bare Ir(111) surface, ordered monolayer of the sulfonic acid C4H10O3S (R-SO3H → RSO3* + ½ H2, R = butyl), 4.49 molecules per nm², 2 per cell
functional: rev-vdW-DF2
remark: this kind of calculation missed its lab check; such changes were mostly too negative
work function difference (coated minus uncoated): -1.70 eV

bare Pt(111) surface, ordered monolayer of the carboxylic acid C12H22O2 (R-COOH → RCOO* + ½ H2, R = undec-10-enyl), 4.28 molecules per nm², 2 per cell
functional: rev-vdW-DF2
remark: this kind of calculation missed its lab check; such changes were mostly too negative
work function difference (coated minus uncoated): -1.70 eV

bare Al(111), ordered monolayer of the alkyne C14H26 (R-C≡CH → RCC* + ½ H2, R = dodecyl), 4.15 molecules per nm², 2 per cell
functional: BEEF-vdW on rev-vdW-DF2 geometries
remark: this kind of calculation missed its lab check; such changes were mostly too negative; a thicker slab binds a little more weakly
work function difference (coated minus uncoated): -1.32 eV

bare SnO₂(110) in the rutile structure, ordered monolayer of the thiol C11H24S (R-SH → RS* + H*, R = undecyl, H* on a surface anion), 2.33 molecules per nm², 1 per cell
functional: r2SCAN+rVV10 on rev-vdW-DF2 geometries
remark: this kind of calculation missed its lab check; sensitive to the slab's thickness; such changes were mostly too negative
work function shift ΔΦ on coating (vacuum-level step, excluding band bending): -1.15 eV

bare Ta(110) surface, ordered monolayer of the sulfonic acid C6H6O3S (R-SO3H → RSO3* + ½ H2, R = phenyl), 4.35 molecules per nm², 2 per cell
functional: r2SCAN+rVV10 on rev-vdW-DF2 geometries
remark: this kind of calculation missed its lab check; such changes were mostly too negative; its size may be too small, as electrons may leak into the layer
work function difference (coated minus uncoated): -3.36 eV